Calculated properties

Q: What does PBEsol give for Li$_2$NbO$_6$V (space group No. 148)?
A: The formation energy is -2.42 eV/atom.

Task: estimate the LDA result for IIn$_4$N (space group No. 156).
Answer: volume 23.0 Å^3/atom

Task: estimate the PBE result for O$_6$RuSr$_2$Ta (space group No. 123).
Answer: formation energy -2.57 eV/atom

Q: What does PBEsol give for Ag$_4$Al$_5$Cu (space group No. 187) (-2.25% uniaxial strain along [0001])?
A: The a-axis length is 2.922 Å, the c is 21.04 Å, the density ρ is 6.725 g/cm3, the nearest-neighbor distance averaged over all atoms is 2.675 Å, the minimum first-shell distance around Cu is 2.525 Å and the largest Cu–ligand distance in the first coordination shell is 2.525 Å.